| formula | system | functional | remark | result |
|---|---|---|---|---|
| TiO2(101) (anatase), bare | reaction Ti(NMe2)3* → Ti(NMe2)2* + NMe2* (further dissociation; following Ti(NMe2)4 → Ti(NMe2)3* + NMe2*; the grafted Ti is bonded to three O of the surface), simulation cell of area 1.16 nm² | rev-vdW-DF2//r2SCAN+rVV10 | not checked against measurements | activation energy 1.39 eV; ΔE‡_rev 0.33 eV |
| Si(100)-(2×1) passivated with one Cl per dimer atom (two per dimer) | etch step (*Si)2(*SiCl)GeCl + Cl(g) → (*Si)(*SiCl)GeCl2 + *Si• (Cl• breaking the Ge-Si back bond, from the Ge side; Ge in place of the reacting Si atom), cell area 1.18 nm² | r2SCAN+rVV10 | this method missed its lab check on barriers; no saddle was found; semilocal DFT tends to lower or remove radicals' barriers; the barrier from the intact adsorbed state is unknown | activation barrier from the start of the path 0.00 eV |
| GaN(0001):Cl (3 Cl per 4 top Ga) | etch step *GaCl + HCl(g) → *GaCl-Cl + H (on 1 N), where Cl is shared with Ga and Ga (HCl splitting its H-Cl bond), initial bond lengths at one Ga site: Ga–N 1.94, 1.95, 1.97 Å, Ga–Cl 2.17 Å, cell area 1.05 nm² | r2SCAN+rVV10 | not checked against measurements; a higher saddle may lie on the way; a lower path may exist; the polar slab has an unscreened field; the saddle covers only a later part of the step | energy barrier from the adsorbed state 2.03 eV; energy of the transition state relative to the isolated reactants 1.83 eV; overall activation barrier (maximum energy increase from any state to a subsequent one) 2.03 eV |
| hydroxylated bixbyite In2O3(111) surface with a bridging OH density of 3.4 nm⁻² | reaction O-InMe(dmp)* + H2O → O-In(OH)(dmp)* + CH4 (co-reactant's ligand exchange; following O-H* + InMe2(dmp) → O-InMe(dmp)* + CH4; the grafted In is bonded to one O and one OH of the surface; dmp = 3-dimethylaminopropyl), surface supercell of 1.78 nm² | r2SCAN+rVV10 | this method missed its lab check on barriers; a higher saddle may lie on the way; the barrier may be largely the molecule's release from another site; the saddle covers only part of the step | energy barrier measured from the adsorbed state 1.47 eV; apparent activation energy (TS relative to the separated reactants) 0.31 eV; reverse activation energy from the adsorbed products 1.32 eV |
| β-Si3N4(0001) with 6.0 NH and 6.0 Si-H per nm² | etch step (*N)2(*NH)SiH + HF(g) + NH3(g) → (*N)2SiHF···*NH2 + NH3(g) (HF adding across the Si-N back bond (to *NH), with NH3 as the proton's relay), in-plane cell area of 1.50 nm² | HSE06-D3(BJ)//r2SCAN+rVV10 | r2SCAN+rVV10 missed its lab check on barriers | activation energy E_a with respect to the adsorbed reactant state 1.15 eV; E(TS) − E(separated reactants) 0.04 eV; reverse activation energy relative to the adsorbed products 0.16 eV; maximum energy increase from any state to any later state along the reaction path, counting desorption 1.20 eV |
| amorphous SiO2 with 4.1 OH per nm² | etch step (*O)2SiF2 + Cl2(g) → (*O)SiClF2 + *OCl (Cl2 breaking the Si-O back bond; once the site has reacted with 1 HF), at the Si that starts bonded to F at 1.57, F at 1.58, O at 1.60 and O at 1.61 Å, whose 1.60 Å bond breaks, 1.45 nm² cell | HSE06-D3(BJ)//r2SCAN+rVV10 with a CCSD(T) cluster correction | r2SCAN+rVV10 missed its lab check on barriers; a higher saddle may lie on the way; a lower path may exist; a spin crossing wasn't calculated; one patch of a glass that a learned potential made; one site of one small amorphous model; the surface is metastable, as it has a lower form | activation energy E_a with respect to the adsorbed reactant state 3.58 eV; E(TS) − E(separated reactants) 3.11 eV; ΔE‡_rev 1.90 eV; overall reaction barrier, taken as the greatest climb from any state to one after it 3.58 eV |
| hydroxylated ZnO (wurtzite) (0001), 5.6 bridging OH/nm^2 | reaction O-H* + Zn(acac)2 → O-Zn(acac)* + Hacac (first ligand exchange), surface supercell of 1.08 nm² | r2SCAN+rVV10 | this method missed its lab check on barriers; crowded by its periodic images; the polar slab has an unscreened field | energy barrier measured from the adsorbed state 1.33 eV; apparent activation energy (TS relative to the separated reactants) -0.95 eV; reverse barrier (from the adsorbed state) 0.75 eV |
| Ge(100)(2×1) with two H atoms per dimer (one on each Ge) | etch step (*Ge)2(*GeH)GeBr + H2O(g) → (*Ge)2GeBr(OH) + *GeH2 (H2O breaking the Ge-Ge dimer bond), in-plane cell area of 1.28 nm² | r2SCAN+rVV10 | this method missed its lab check on barriers | activation energy E_a with respect to the adsorbed reactant state 1.36 eV; E(TS) − E(separated reactants) 1.05 eV; ΔE‡_rev 1.08 eV; overall reaction barrier, taken as the greatest climb from any state to one after it 1.36 eV |
| otherwise clean GaAs(110) | reaction CH3* → CH2* + H* (decomposition of an adsorbed fragment; the group's H moves to a surface Ga atom that is two bonds from its site, and its C atom bonds to a surface As atom that is bonded to its site) at two bonded surface atoms (Ga-CH3 and As-H), 1.35 nm² cell | HSE06-D3(BJ)//r2SCAN+rVV10 | r2SCAN+rVV10 missed its lab check on barriers | activation energy 3.40 eV; backward reaction barrier 2.09 eV |
| otherwise uncovered (110) surface of GaSb | reaction C2H5* → H* + C2H4(g) (β-hydride elimination; the group's β H atom goes to a surface Sb atom that is three or more bonds from its site) at two bonded surface atoms (Ga-C2H5 and bare Sb), surface supercell of 1.58 nm² | r2SCAN+rVV10 | not checked against measurements | activation energy 1.82 eV; reverse activation energy from the adsorbed products 0.07 eV |
| clean InN(000-1)-(2×2) surface with In adatoms | reaction C3H8(g) → CH(CH3)2* + H* (dissociative adsorption; CH(CH3)2 goes to the In adatom and H to the N rest atom) at an adatom and the nearest rest atom (bare In and bare N), surface supercell of 1.30 nm² | RPBE//r2SCAN+rVV10 | r2SCAN+rVV10 missed its lab check on barriers; a spin crossing wasn't calculated | energy barrier measured from the adsorbed state 0.59 eV; apparent activation energy (TS relative to the separated reactants) 0.83 eV; backward reaction barrier 2.48 eV; effective energy barrier (largest climb from any state to any later state on the path) 0.83 eV |
| otherwise adsorbate-free GaP(001)-2×4 with cation–anion mixed dimers | reaction H2(g) + Cl* → H* + HCl(g) (exchange with a surface group; the molecule's H atom bonds to the surface group's Cl atom, and the rest of the molecule stays on the surface) at a surface Ga atom, H adsorbed on a neighboring P atom, simulation cell of 2.36 nm² | r2SCAN+rVV10 | not checked against measurements | reaction barrier with respect to the adsorbed initial state 1.16 eV; ΔE‡ relative to separated reactants 1.11 eV; reverse barrier, transition-state energy minus that of an intermediate 0.35 eV |
| (100)-oriented NiO with a clean surface | etch step SOCl2(g) → Cl (on 1 Ni) + SOCl (on 2 Ni and 1 O), with the surface's Ni-O parted (SOCl2 breaking its S-Cl bond), cell area 1.38 nm² | RPBE//r2SCAN+rVV10 | not checked against measurements; no Hubbard U; the path starts from an adduct; the saddle covers only a later part of the step; the saddle may be that of another motion | activation barrier from the start of the path 0.43 eV; energy of the transition state relative to the isolated reactants -0.29 eV |
| (110) face of In0.5Ga0.5As with no preadsorbed species | etch step HF(g) → F (on 1 Ga) + H (on 1 As) (HF splitting its H-F bond, starting over Ga and As), in-plane cell area of 1.46 nm² | RPBE//r2SCAN+rVV10 | not checked against measurements; the alloy is an ordered stand-in | activation energy E_a with respect to the adsorbed reactant state 0.32 eV; E(TS) − E(separated reactants) 0.10 eV; ΔE‡_rev 0.42 eV |
| (010)-oriented β-Ga2O3 with a hydroxylated surface, 5.8 terminal and 5.8 bridge-bonded OH per nm² | reaction O-H* + AlCl3 → O-AlCl2* + HCl (first ligand exchange), surface supercell of 1.37 nm² | RPBE//r2SCAN+rVV10 | r2SCAN+rVV10 missed its lab check on barriers; a lower path may exist; the saddle may be that of another motion | activation energy from an intermediate 0.64 eV; apparent activation energy (TS relative to the separated reactants) -0.60 eV; reverse barrier height with respect to an intermediate 1.00 eV |
| non-crystalline ZrF4 | ligand transfer F* + Hhfac → hfac* + HF, which hands hfac to a top Zr atom (originally bonded to 6 F), cell area 1.39 nm² | RPBE//r2SCAN+rVV10 | r2SCAN+rVV10 missed its lab check on barriers; one site of one small amorphous model; the saddle may be that of another motion | energy barrier from the adsorbed state 0.75 eV; energy of the transition state relative to the isolated reactants 1.22 eV; reverse activation energy from the adsorbed products 0.10 eV |